First-principles data

amorphous SiO2 surface bearing 1.4 free OH groups per square nanometer, etch step (*O)SiF3 + HF(g) + H2O(g) → *OH + H2O(g) + SiF4(g) (HF breaking the last Si-O back bond, with H2O as the proton's relay; once the site has reacted with 2 HF), at the Si that starts bonded to F at 1.56, F at 1.57, F at 1.58 and O at 1.59 Å, whose 1.59 Å bond breaks, 1.45 nm² cell
functional: RPBE//r²SCAN+rVV10
remark: r2SCAN+rVV10 missed its lab check on barriers; a higher saddle may lie on the way; a lower adsorbed state, with the proton already passed, may exist; one patch of a glass that a learned potential made; one site of one small amorphous model; the saddle covers only a later part of the step; the surface is metastable, as it has a lower form
activation energy from the adsorbed state: 1.19 eV
overall energy barrier (largest increase from any state to a subsequent one, including desorption): 1.19 eV

H-terminated Si(111) with one H per top-layer Si atom, etch step I2(g) → I (on its neighbour I) + I (on the site's own Ge), with the surface's Ge-I parted, which frees I2 (the first reaction of I2 near the Ge-Si back bond of (*Si)GeI3), 1.15 nm² cell
functional: r²SCAN+rVV10
remark: this method missed its lab check on barriers; another bond may react more easily
activation energy from the adsorbed state: 1.04 eV
energy of the transition state relative to the isolated reactants: 0.47 eV
transition-state energy relative to the final state, ETS − EFS: 1.02 eV
overall barrier (largest rise from any state to a later one): 1.04 eV

aminated monoclinic HfO2(001) with 3.8 nm⁻² of bridging NH2 and 3.8 nm⁻² of bridging OH, etch step *Hf + *OH + HCl(g) → *Hf-Cl + H2O(g) (HCl turning OH into H2O), 1.06 nm² cell
functional: HSE06-D3(BJ)//r²SCAN+rVV10
remark: not checked against measurements; the surface is metastable, as it has a lower form
activation energy from the adsorbed state: 0.12 eV
energy of the transition state relative to the isolated reactants: -0.20 eV

amorphous Si3N4 with 4.3 F and 4.3 NH per nm², etch step (*N)2SiF2 + H2O(g) → (*N)SiF2(OH) + *NH (H2O breaking the Si-N back bond; once the site has reacted with 1 HF), at a site where one Si atom starts bonded to F at 1.58, F at 1.58, N at 1.73, N at 1.74 Å, 1.16 nm² cell
functional: ωB97M-V//r²SCAN+rVV10
remark: r2SCAN+rVV10 missed its lab check on barriers; its edge-sharing tetrahedra may be unusually reactive; one patch of a glass that a learned potential made; one site of one small amorphous model; the surface is metastable, as it has a lower form
activation energy from the adsorbed state: 1.61 eV
energy of the transition state relative to the isolated reactants: 1.09 eV
transition-state energy relative to the final state, ETS − EFS: 1.80 eV

clean Si(001)-2×1 with its top two layers of Ge, reaction Si2H6(g) → SiH3* + SiH3* (dissociative adsorption; the two halves go to neighbouring atoms of two dimers in one row) at whichever two nearby dimer atoms give the lowest path (bare Ge and bare Ge), 2.36 nm² cell
functional: rev-vdW-DF2//r²SCAN+rVV10
remark: r2SCAN+rVV10 missed its lab check on barriers
activation energy from the adsorbed state: 1.01 eV
apparent activation energy (TS relative to the separated reactants): 0.54 eV
reverse barrier height Eb,rev: 1.91 eV
overall energy barrier (largest rise from any state to a later one): 1.01 eV

hydroxylated α-Al2O3(0001), with 15.3 bridging OH per nm², reaction O-H* + SiH3(NiPr2) → O-SiH3* + HNiPr2 (first ligand exchange), 1.37 nm² cell
functional: HSE06-D3(BJ)//r²SCAN+rVV10
remark: r2SCAN+rVV10 missed its lab check on barriers
activation energy from the adsorbed state: 0.98 eV
apparent activation energy (TS relative to the separated reactants): 0.22 eV
activation energy of the reverse reaction starting from the adsorbed products: 1.56 eV
overall energy barrier including desorption (largest rise from any state to a later one): 0.98 eV

clean Cu(100) surface, reaction BuSH → SBu* + H* (by S-H scission; BuSH = butanethiol), 1.01 nm² cell
functional: rev-vdW-DF2//r²SCAN+rVV10
remark: r2SCAN+rVV10 missed its lab check on barriers
activation barrier from the adsorbed state: 0.41 eV
apparent barrier (transition state vs. separated reactants): -0.59 eV

H-terminated AlN(0001), reaction Al(CH3)3(g) + H* → Al(CH3)2* + CH4(g) (exchange with a surface group; the molecule's C atom bonds to the surface group's H atom, and the rest of the molecule stays on the surface) at a surface Al atom, H on three top atoms in four, 1.00 nm² cell
functional: ωB97M-V//r²SCAN+rVV10
remark: not checked against measurements; other bonds change too
reaction barrier referenced to the starting point of the path: 2.32 eV
apparent activation energy (TS relative to the separated reactants): 0.25 eV
activation energy of the reverse reaction starting from the adsorbed products: 2.21 eV

vitreous Hf2Si2O5N2, reaction Hf-N + NH3 → Hf-NH2 + H-N of one molecule with one Hf-N bond, at one 2.33 Å bond picked as typical, with the attacked Hf bonded to 6 O and 1 N, and the leaving N to 1 Si and 3 Hf at angles of 90°, 101° and 114° to the bond
functional: r²SCAN on r²SCAN+rVV10 geometries
remark: barely checked against measurements; a learned potential made the glass; other bonds change too; probably about 0.2 eV too low, to judge by coupled cluster on molecules; the search is unsure in glasses with a metal; includes the molecule's move from another atom, where it may react more easily
reaction barrier measured from the molecule's most stable state beside the bond: 1.30 eV

B-doped silica glass with B/Si = 4/15 (simulated as Si30B8O72), reaction B-O + H2O → B-OH + H-O of one molecule with one B-O bond, at one 1.37 Å bond picked as typical, with the attacked B bonded to 3 O, and the leaving O to 1 B and 1 Si at an angle of 130° to the bond
functional: r²SCAN on r²SCAN+rVV10 geometries
remark: barely checked against measurements; the glass is a bond-switching model; other bonds change too; probably about 0.2 eV too low, to judge by coupled cluster on molecules
reaction barrier measured from the molecule's most stable state beside the bond: 1.35 eV

vitreous CaMgSi2O6, reaction Mg-O + H2O → Mg-OH + H-O of one molecule with one Mg-O bond, at the bond with the lowest transition state found
functional: r²SCAN+rVV10
remark: barely checked against measurements; a learned potential made the glass; probably about 0.2 eV too low, to judge by coupled cluster on molecules; the search is unsure in glasses with a metal; the molecule may have easier ways to react; the attacked bond doesn't fully break; includes the molecule's move from another atom, where it may react more easily
reaction barrier measured from the molecule's most stable state beside the bond: 0.32 eV

vitreous Na2Si2O5, reaction Si-O + H2O → Si-OH + H-O of one molecule with one Si-O bond, at the bond with the lowest transition state found
functional: PBE0-D3(BJ) on r²SCAN+rVV10 geometries
remark: barely checked against measurements; a learned potential made the glass; probably about 0.2 eV too low, to judge by coupled cluster on molecules; the search is unsure in glasses with a metal; the attacked bond doesn't fully break; includes the molecule's move from another atom, where it may react more easily
reaction barrier measured from the molecule's most stable state beside the bond: 0.72 eV

OH-terminated amorphous TiO2 (4.1 groups/nm²) bearing O-Ru(PhEt)(Et-chd·H)* formed from Ru(PhEt)(Et-chd) and O-H*, reaction Ru(PhEt)(Et-chd·H)* + H2 → RuH(PhEt)* + Et-chd·H2, 1.46 nm² cell
functional: HSE06-D3(BJ)//r²SCAN+rVV10
remark: not checked against measurements; a higher saddle may lie on the way; a lower path may exist; one patch of a glass that a learned potential made; the precursor's own reaction is doubtful; the saddle may be that of another motion
activation barrier from the adsorbed state: 1.23 eV
apparent barrier (transition state vs. separated reactants): 1.11 eV

SiBCN (amorphous, 8 at% H, model formula Si28B24N54C8H10), reaction Si-N + NH3 → Si-NH2 + H-N of one molecule with one Si-N bond, at the bond with the lowest transition state found
functional: PBE0-D3(BJ) on r²SCAN+rVV10 geometries
remark: barely checked against measurements; the glass is a bond-switching model; this glass's gap and easiest reactions may be those of defects; probably about 0.2 eV too low, to judge by coupled cluster on molecules
reaction barrier measured from the molecule's most stable state beside the bond: 0.64 eV

model native oxide of Mo: a-MoO3, 4.1 OH nm⁻², reaction O-H* + MoO2Cl2 → O-MoOCl2(OH)*, 1.46 nm² cell
functional: r²SCAN+rVV10
remark: this method missed its lab check on barriers; an approximate top, which may be no true saddle; one patch of a glass that a learned potential made
activation barrier from the adsorbed state: 0.59 eV
apparent barrier (transition state vs. separated reactants): -0.35 eV

cobalt (0001) with 100% of its fcc hollows filled by adsorbed H, reaction aniline → NHPh* + H* (by N-H scission), 0.84 nm² cell
functional: optB88-vdW//r²SCAN+rVV10
remark: r2SCAN+rVV10 missed its lab check on barriers
activation barrier from the adsorbed state: 2.17 eV
apparent barrier (transition state vs. separated reactants): 1.40 eV

GaAs(110), with one OH on each top Ga and one H on each top As, etch step *Ga + *AsH2 + HF(g) → *Ga-F + AsH3(g) (HF turning AsH2 into AsH3; once the site has reacted with 1 HF), 1.35 nm² cell
functional: r²SCAN+rVV10
remark: not checked against measurements; a higher saddle may lie on the way; a lower path may exist; a surface atom is also pulled from its site; the saddle covers only a later part of the step; the surface is metastable, as it has a lower form
activation energy from the adsorbed state: 1.18 eV
energy of the transition state relative to the isolated reactants: 0.24 eV

clean W(110) surface, reaction MoOF4 → MoF4* + O* at a full inhibitor layer of acetylacetone (enol) (bound by Hacac → C5H7O2* + ½ H2; 2.7 per nm²), 1.48 nm² cell
functional: optB88-vdW//r²SCAN+rVV10
remark: not checked against measurements; from a constrained structure, not a true saddle; the adsorbed precursor is ionized, so this holds only at about one per cell
activation barrier from the adsorbed state: 1.77 eV

hydroxylated m-ZrO2(-111) surface (4.5 bridging OH/nm²), reaction C5H7O2* + H2O → Hacac + OH* at a full inhibitor layer of acetylacetone (enol) (bound by Hacac + OH* → C5H7O2* + H2O; 3.0 per nm²), 1.33 nm² cell
functional: ωB97M-V//r²SCAN+rVV10
remark: r2SCAN+rVV10 missed its lab check on layers' densities and losses
activation barrier from the adsorbed state: 1.58 eV
apparent barrier (transition state vs. separated reactants): 0.74 eV
reaction energy from the separated reactants to the separated products: 1.18 eV

phosphosilicate glass with one P to eight Si (modelled as Si32P4O74), reaction Si-O + HCl → Si-Cl + H-O of one molecule with one Si-O bond, at the bond with the lowest transition state found
functional: r²SCAN+rVV10
remark: barely checked against measurements; the glass is a bond-switching model; probably about 0.2 eV too low, to judge by coupled cluster on molecules
reaction barrier measured from the molecule's most stable state beside the bond: 0.95 eV

H-terminated 4H-SiC(0001) (one H per surface Si atom), etch step (*C)3SiH + HF(g) + H2O(g) → (*C)3SiF + H2(g) + H2O(g) (HF replacing H, with H2O as the proton's relay), 0.98 nm² cell
functional: rev-vdW-DF2//r²SCAN+rVV10
remark: r2SCAN+rVV10 missed its lab check on barriers; on the hexagonally stacked one of this polytype's two terraces
activation energy from the adsorbed state: 1.38 eV
E(TS) − E(separated reactants): 0.77 eV
reverse barrier height measured from the adsorbed product state: 2.28 eV

OH-covered bixbyite In2O3(111), bridging OH site density 3.4 per nm², reaction OH* + MeSO3H → O3SMe* + H2O (surface group's replacement), 1.78 nm² cell
functional: HSE06-D3(BJ)//r²SCAN+rVV10
remark: not checked against measurements; a barrierless path may exist; a higher saddle may lie on the way; a lower path may exist; the product isn't quite the equation's; the saddle covers only a later part of the step
reaction barrier referenced to the starting point of the path: 0.16 eV
apparent activation energy (TS relative to the separated reactants): -2.29 eV
activation energy of the reverse reaction starting from the adsorbed products: 0.32 eV
overall energy barrier including desorption (largest rise from any state to a later one): 0.95 eV

clean Mo(110), reaction SiH3* → SiH2* + H* (further dissociation; following SiH4 → SiH3* + H*; the grafted Si is bonded to three Mo of the surface), 1.12 nm² cell
functional: r²SCAN+rVV10
remark: not checked against measurements; no saddle was found
reaction barrier referenced to the starting point of the path: 0.00 eV

fluorinated hexagonal wurtzite (P6_3mc) ZnO(10-10) with 11.9 F/nm², ligand transfer F* + GeCl4 → Cl* + GeFCl3, which hands Cl to a top Zn atom (originally bonded to 4 F and 1 O), 1.34 nm² cell
functional: ωB97M-V//r²SCAN+rVV10
remark: r2SCAN+rVV10 missed its lab check on barriers; the surface is metastable, as it has a lower form
activation energy from the adsorbed state: 0.56 eV
energy of the transition state relative to the isolated reactants: -0.01 eV
Ea,rev (from the adsorbed products): 0.93 eV
overall barrier including desorption (largest rise from any state to a later one): 0.56 eV

amorphous Ta2O5 with 4.7 OH per nm², carrying the product of Mo(CO)6 → Mo(CO)5* + CO, reaction Mo(CO)5* + H2 → Mo(CO)5(H2) (which leaves the surface), 1.27 nm² cell
functional: r²SCAN+rVV10
remark: not checked against measurements; one patch of a glass that a learned potential made; the slab has a lower form
activation barrier from the adsorbed state: 0.78 eV
apparent barrier (transition state vs. separated reactants): 0.66 eV
ΔE_rxn (separated reactants → adsorbed products): 0.27 eV
reaction energy from the separated reactants to the separated products: 1.06 eV
energy required to desorb the gaseous product: 0.79 eV

a-SiC:H with 42 at.% H (modeled as Si40C44H60), reaction Si-H + NH3 → Si-NH2 + H2 of one molecule with one Si-H bond, at one 1.5 Å bond picked for a low product, with the attacked Si bonded to 1 H and 3 C, and the leaving H to 1 Si
functional: r²SCAN+rVV10
remark: barely checked against measurements; the glass is a bond-switching model; other bonds change too; probably about 0.2 eV too low, to judge by coupled cluster on molecules; includes the molecule's move from another atom, where it may react more easily
reaction barrier measured from the molecule's most stable state beside the bond: 1.13 eV

hydrogenated amorphous silicon carbonitride (SiCN:H) with 39% H (modelled as Si36N22C28H54), reaction Si-CH3 + CH3OH → Si-OCH3 + CH4 of one molecule with one Si-CH3 bond, at the bond with the lowest transition state found
functional: r²SCAN+rVV10
remark: barely checked against measurements; the glass is a bond-switching model; probably about 0.2 eV too low, to judge by coupled cluster on molecules
reaction barrier measured from the molecule's most stable state beside the bond: 1.70 eV

OH-covered Cu2O(100) (5.6 bridging OH per nm²), a model for native Cu oxide, reaction O-H* + MoOF4 → O-MoOF3* + HF, 1.43 nm² cell
functional: rev-vdW-DF2//r²SCAN+rVV10
remark: r2SCAN+rVV10 missed its lab check on barriers; a lower path may exist; an electron probably moves on adsorption
activation barrier from the adsorbed state: 0.76 eV